Simulation summary

| Crystal | Symmetry | Functional | Result |
|---|---|---|---|
| Y4CoNi3 | Pmm2 | r2SCAN meta-GGA | field gradient Vzz (Co) -2.57 ×10²¹ V/m²; field gradient's asymmetry (Co) 0.50; quadrupole coupling size (Co) 26.1 MHz; highest NQR line (Co) 5.44 MHz |
| In3Pt12Cr | P4/mmm, no. 123 | r2SCAN meta-GGA | states at the Fermi level 0.80 per eV per atom |
| In3Y2Ca2 | R-3m, no. 166 | r2SCAN meta-GGA | wavelength (dip in reflectance) 460 nm; reflectance (dip in reflectance) 47 % |
| Ga4PdRu3 | Pmmm, no. 47 | r2SCAN meta-GGA | plasma frequency 5.05 eV; rms Fermi velocity 6.60 ×10⁵ m/s; resistivity times mean free path 13.5 ×10⁻¹⁶ Ω m²; lowest plasma frequency 4.47 eV; highest plasma frequency 5.51 eV; resistivity times mean free path along best axis 11.7 ×10⁻¹⁶ Ω m² |
| SnCuGeTe3 | P21/m, no. 11 | r2SCAN+rVV10 | mean Bader basin volume (Cu) 14.5 Å³; mean Bader basin volume (Sn) 25.5 Å³; mean Bader basin volume (Ge) 19.0 Å³; mean Bader basin volume (Te) 34.5 Å³ |
| Zn2Au3Nb | P4/mmm, no. 123 | r2SCAN meta-GGA | bulk modulus 152 GPa |
| GeWF6 | R-3, no. 148 | r2SCAN+U | gap slope with pressure -51.7 meV/GPa; computed gap slope with log volume 0.86 eV; computed least direct gap slope with log volume 0.81 eV; log moment slope with log volume 0.01; hydrostatic bulk modulus 16.6 GPa |
| Ga2Pd8As | C2/m, no. 12 | r2SCAN meta-GGA | computed band gap 0.00 eV |
| Ga3Rh2Sc | Cmcm, no. 63 | r2SCAN meta-GGA | interband ε2 (3 eV) 12; interband ε2 (5 eV) 9.4 |
| SnGaBa | P63/mmc, no. 194 | r2SCAN meta-GGA | elastic constant (C11) 83.6 GPa; elastic constant (C12) 18.9 GPa; elastic constant (C13) 25.6 GPa; elastic constant (C33) 51.9 GPa; elastic constant (C44) 32.5 GPa |
| CaMnTi(PO4)3 | Cc | r2SCAN+U | shear modulus 42.2 GPa; Young's modulus 114 GPa; Poisson ratio 0.35; density 3.09 g/cm³; hydrostatic bulk modulus 125 GPa; universal anisotropy index 0.96 |
| SrNiSi | P213 | r2SCAN meta-GGA | permittivity at 633 nm (ε1) 1.1; permittivity at 633 nm (ε2) 20 |
| BiSc4TeSe2 | P2/m | r2SCAN meta-GGA | reflectance (450 nm) 36 %; reflectance (550 nm) 33 %; reflectance (633 nm) 35 %; reflectance (650 nm) 36 % |
| Cr2K3Cl9 | P63/m, no. 176 | r2SCAN+U+rVV10 | mean Bader basin volume (K) 21.6 Å³; mean Bader basin volume (Cr) 9.0 Å³; mean Bader basin volume (Cl) 29.3 Å³ |
| RuMnBaO6 | P312, no. 149 | r2SCAN+U shifted to the HSE06 gap | refractive index at 589 nm (across c) 1.58; refractive index at 589 nm (along c) 2.22 |
| C5H6OS2 | P21/c, no. 14 | r2SCAN+rVV10 shifted to the HSE06 gap | refractive index at long wavelengths 1.85; electronic permittivity 3.42; refractive index at 589 nm 1.90; birefringence at long wavelengths 0.380; birefringence at 589 nm 0.425; Abbe number 24 |
| Tl2UO2Cl4 | C2/m | r2SCAN+rVV10 shifted to the HSE06 gap | onset of direct absorption at 1 per μm 3.74 eV; computed onset above band gap 0.26 eV; onset of direct absorption at 10 per μm 3.99 eV; direct absorption at 589 nm 0.00 per μm; efficiency of an ideal solar cell 0.5 μm thick by direct absorption 0.6 % |
| InCoHf | Cmcm, no. 63 | r2SCAN meta-GGA | electrons per atom (filled shells, In 5p) 2.2; band centre from the Fermi level (filled shells, In 5p) -3.36 eV |
| Sr3O5C | I4/mcm, no. 140 | r2SCAN meta-GGA | volume 12.9 Å³/atom |
| SnMgCa2 | P4/mmm, no. 123 | r2SCAN meta-GGA | plasma frequency 3.82 eV; rms Fermi velocity 7.31 ×10⁵ m/s; resistivity times mean free path 26.5 ×10⁻¹⁶ Ω m²; lowest plasma frequency 2.83 eV; highest plasma frequency 5.27 eV; resistivity times mean free path along best axis 13.1 ×10⁻¹⁶ Ω m² |
| BaAu2S4O16 | C2/m, no. 12 | r2SCAN meta-GGA | hole mass (along b) 3.0 m_e |
| HfMgB4 | Immm, no. 71 | r2SCAN meta-GGA | field gradient Vzz (Mg) 0.73 ×10²¹ V/m²; field gradient's asymmetry (Mg) 0.79; quadrupole coupling size (Mg) 3.50 MHz; highest NQR line (Mg) 0.958 MHz; field gradient Vzz (Hf) -10.0 ×10²¹ V/m²; field gradient's asymmetry (Hf) 0.92 |
| ZrTiAuN | Cmcm | r2SCAN meta-GGA | states at Fermi level with spin-orbit coupling 0.30 per eV per atom |
| monoclinic CoC2O4·2H2O | - | r2SCAN+U+rVV10 | largest spin moment within a sphere 2.64 μB |
| TlKF3 | P-1, no. 2 | r2SCAN meta-GGA | electron density of states mass 0.93 m_e; effective density of conduction states at 300 K 2.3e+19 per cm³; distance to the next conduction band 2.92 eV; hole mass 1.7 m_e; hole density of states mass 4.8 m_e; effective density of valence states at 300 K 2.7e+20 per cm³ |
| SnRu2Y5 | I4/mcm, no. 140 | r2SCAN meta-GGA | computed band gap with spin-orbit coupling 0.00 eV |
| Sb2S3 | C2/m, no. 12 | r2SCAN+SOC | valence spin splitting 0.00 meV; valence spin splitting coefficient α 0.00 eV Å; conduction spin splitting 0.00 meV; conduction spin splitting coefficient α 0.00 eV Å |
| Sn2PdHf6 | P-62m, no. 189 | r2SCAN meta-GGA | formation energy -0.43 eV/atom |
| In2MnTlO6 | P1, no. 1 | HSE06 hybrid DFT | sizes of the largest moments within atomic spheres (Mn) 3.37 μB |
| SnAl2Se4 | Cccm, no. 66 | HSE06 hybrid DFT | computed least direct gap 2.34 eV; computed band gap with spin-orbit coupling 2.25 eV; computed least direct gap with spin-orbit coupling 2.25 eV |
| Ag3KS2 | Fd-3m, no. 227 | r2SCAN meta-GGA | electron density of states mass 0.29 m_e; effective density of conduction states at 300 K 4e+18 per cm³; distance to the next conduction band 0.85 eV; hole mass 1.8 m_e; hole density of states mass 3.0 m_e; effective density of valence states at 300 K 1.3e+20 per cm³ |
| Ni2AgTeO6 | P1, no. 1 | r2SCAN+U | mean electron effective mass 2.10 m_e |